DFT results

| Compound | Space group | Method | Calculated band-gap energy with spin-orbit effects included [eV] | lab value |
|---|---|---|---|---|
| CuGaSe2 | No. 122 | DFT-HSE06 | 1.38 | band gap 1.68 eV (chalcopyrite) |
| CdGeAs2 | No. 122 | DFT-HSE06 | 0.46 | band gap 0.53 eV (0 K) |
| CdSnP2 | No. 122 | r²SCAN+rVV10 | 0.81 | band gap 1.17 eV (chalcopyrite) |
| ordered In0.5Ga0.5P | No. 115 | DFT-HSE06 | 1.80 | In0.5Ga0.5P (alloy): band gap 1.99 eV (13 K, direct) |
| GaN | No. 216 | dielectric-dependent hybrid r²SCAN | 3.50 | band gap 3.3 eV (zincblende, low temperature) |
| ZnS | F-43m | dielectric-dependent hybrid r²SCAN | 3.99 | band gap 3.67 eV (sphalerite) |
| GaP | No. 216 | r²SCAN+rVV10 | 1.75 | band gap 2.24 eV (sphalerite, 298 K) |
| CdSe | No. 216 | dielectric-dependent hybrid r²SCAN | 1.78 | band gap 1.67 eV (zincblende) |